{"formula": "ZnAl2S4", "sg": "Fd-3m", "case": "P on S's site", "xc": "r2SCAN, against HSE06's band edges", "acceptor charge transition level referenced to the VBM [eV]": 1.38, "ionization energy of the deepest defect level, measured from the nearer band edge [eV]": 1.38, "photon energy at the acceptor emission maximum [eV]": 1.54, "defect capture barrier Eb (classical) [eV]": 1.15}
{"formula": "MgSnP2", "sg": "#122", "case": "magnesium-site lithium (LiMg)", "xc": "a hydrogen-like model (on r2SCAN's band mass)", "remark": "a hydrogen-like estimate", "acceptor charge transition level referenced to the VBM [eV]": 0.05, "ionization energy of the deepest defect level, measured from the nearer band edge [eV]": 0.05}